- elementary reaction Ta(NH)I3* + H* → Ta(NH)I2* + HI* on ε-TaN(10-11) with N termination: harmonic transition-state theory on rev-vdW-DF2 (remark: this method missed its lab check on barriers; the barrier may be far too high, as the path may not begin at the reactant's lowest pose) log10 of the backward rate constant in s⁻¹ (300 °C, per site at unit coverages) -3.5
- elementary step HF(ads) + O(ads) → OH(ads) + F(ads) on Rh(100): harmonic transition-state theory on r2SCAN+rVV10//rev-vdW-DF2 (remark: the same calculation in rev-vdW-DF2 missed its lab check on barriers; a lower minimum than the products' lies just after the saddle; the saddle is mainly another motion than the bond's breaking) log10 of the backward rate constant in s⁻¹ (300 °C, per site at unit coverages) 8.2
- O3* → O2* + O* step on the (10-15) facet of Ru precovered with 2.2 TMM per nm², 1.35 nm² cell, tmm: trimethylenemethane: harmonic transition-state theory on RPBE//rev-vdW-DF2 (remark: the layer rearranges into a lower form than its reference; an adsorbed state may be short-lived; it may split as it lands; the layer has a lower arrangement that the search missed; the layer rearranges into a higher form than its reference, and a lower one may exist; the search may have missed a lower arrangement of the layer; the barrier may be far too high, as the top wasn't joined to the reactant; no saddle, as the path falls straight to the products; further bonds break past the saddle) log10 of the backward rate constant in s⁻¹ (300 °C, per site at unit coverages) -22.9
- dissociation of adsorbed SiBrI3 into adsorbed SiBrI2 and I on Si/Ti-terminated C54 TiSi2(131) (a < b < c setting): harmonic transition-state theory on RPBE//rev-vdW-DF2 (remark: it probably has a faster way to split; an earlier saddle may be higher; a reactant or product has no intact minimum; further bonds break past the saddle) log10 of the backward rate constant in s⁻¹ (300 °C, per site at unit coverages) 0.8
- loss of one O atom from adsorbed HCOOH to the Mo(321) surface, leaving CHOH* and O*, at a N(CH3)2 precoverage of 3.6 per nm², surface cell area 1.11 nm²: harmonic transition-state theory on RPBE//rev-vdW-DF2 (remark: an adsorbed state may be short-lived) log10 of the backward rate constant in s⁻¹ (300 °C, per site at unit coverages) 1.4
- reaction Co(iPr-dad)2* → Co(iPr-dad)* + iPr-dad* on Co/Si-terminated CoSi(100) precovered with 15.4 Si per nm², 1.56 nm² cell, iPr-dad: 1,4-diisopropyl-1,4-diazabutadiene: harmonic transition-state theory on rev-vdW-DF2 (remark: this method missed its lab check on clean surfaces' barriers; the surface itself rearranges; the layer rearranges into a higher form than its reference, and a lower one may exist; an adsorbed state may be short-lived; the barrier may be far too high, as the path may not begin at the reactant's lowest pose; the layer is metastable; only an estimate, as no saddle converged) log10 of the backward rate constant in s⁻¹ (300 °C, per site at unit coverages) -19.2
- reaction Si2H6* → 2 SiH3* on Si-terminated tetragonal MoSi2(112) precovered with 4.0 N(CH3)2 per nm², surface cell area 1.24 nm²: harmonic transition-state theory on r2SCAN+rVV10//rev-vdW-DF2 (remark: the same calculation in rev-vdW-DF2 missed its lab check on clean surfaces' barriers; an adsorbed state may be short-lived; the barrier may be too high, as the path starts above the reactants' lowest state) log10 of the backward rate constant in s⁻¹ (300 °C, per site at unit coverages) -3.0
- the reaction Al(N(CH3)2)2(Cp)* → Al(N(CH3)2)2* + (Cp)* on Al/Cu-terminated θ-CuAl2(101): harmonic transition-state theory on rev-vdW-DF2 (remark: this method missed its lab check on barriers; the saddle has no imaginary mode on a rigid slab) log10 of the backward rate constant in s⁻¹ (300 °C, per site at unit coverages) 10.0, log10 of the reaction probability per collision from the gas (300 °C) 0.0
- SiH3CH3* scission to SiH2CH3* + H* on Si-terminated PtSi (011) (axis convention b < a < c) precovered by 5.1 F nm⁻², surface cell area 1.58 nm²: harmonic transition-state theory on rev-vdW-DF2 (remark: this method missed its lab check on clean surfaces' barriers) log10 of the backward rate constant in s⁻¹ (300 °C, per site at unit coverages) 10.1
- the reaction Ti(CH3CH(CH3)O)(NH3)* → Ti(CH3CH(CH3)OH)(NH2)* on N/Ti-terminated TiN(100): harmonic transition-state theory on rev-vdW-DF2 (remark: this method missed its lab check on barriers) log10 of the backward rate constant in s⁻¹ (300 °C) 10.3
- the reaction RuF5* + AlCl3* → AlCl3F* + RuF4* on Al/Ru-terminated RuAl(110): harmonic transition-state theory on r2SCAN+rVV10//rev-vdW-DF2 (remark: the same calculation in rev-vdW-DF2 missed its lab check on barriers; the energy of spin polarization is rev-vdW-DF2's; the path may rise further; only an estimate, as no saddle converged; the slab's lower magnetic state isn't used; further bonds break past the saddle) log10 of the backward rate constant in s⁻¹ (300 °C, per site at unit coverages) 3.2
- surface reaction SiH3Cl* → SiH3* + Cl* on CsCl-type RuSi (110), Ru/Si-terminated, carrying 7.2 Cl per nm² beforehand, surface cell area 0.97 nm²: harmonic transition-state theory on RPBE//rev-vdW-DF2 (remark: the saddle has no imaginary mode on a rigid slab; the surface itself rearranges; the layer rearranges into a higher form than its reference, and a lower one may exist) log10 of the backward rate constant in s⁻¹ (300 °C, per site at unit coverages) 6.8, log10 of the reaction probability per collision from the gas (300 °C, if the layer doesn't block it) -18.1